Computed values

When a Ga atom (neighbours O at 1.81, 1.84, 1.87 and 1.90 Å; nearest metal Zn at 2.80 Å) in a-InGaZnO4 at a low density of 5.24 g/cm³ (quenched structure 1, no defects) is calculated with LAK ΔSCF on r²SCAN geometries (remark: not checked against measurements; a learned potential made the glass), the core-level Ga 2p binding-energy shift (relative to its element's mean in the defect-free film) is 0.45 eV.